| Compound | Symmetry | System | Functional | Calculated minimum direct band gap [eV] |
|---|---|---|---|---|
| InAlPAs | Pmm2 | -1% uniaxial strain along [100] | PBEsol+D3(BJ) | 1.004 |
| BN6Sc2Y3 | #10 | - | HSE06 hybrid DFT | 1.330 |
| Hf5SiN8 | I-4 | at 4 GPa | HSE06@PBE | 2.706 |
| ordered InP0.5As0.5 | #115 | under uniaxial strain of +2.25% in the [001] direction, other dimensions fixed | B3LYP | 0.917 |
| ordered Ge0.5Si0.5O2 | #109 | - | HSE06@PBE | 4.595 |
| GeO16TiZr6 | #5 | -1.2% (001) biaxial strain | DFT (PBE) | 3.600 |
| AlBPSb | #160 | in the GaBPSb lattice | PBE+D3(BJ) | 1.517 |
| ScInO3 | R3c | +0.5% biaxial strain in the (10-10) plane | r2SCAN meta-GGA | 3.475 |